At the r²SCAN level, RbCe$_{2}$(PO$_{4}$)$_{3}$ (space group R-3c, no. 167) shows a mean Bader basin volume V$_{Bader}$ of Rb of 28.4 Å^3, a mean Bader basin volume V$_{Bader}$ of Ce of 16.1 Å^3, a mean Bader basin volume V$_{Bader}$ of P of 2.9 Å^3 and a mean Bader basin volume V$_{Bader}$ of O of 18.3 Å^3.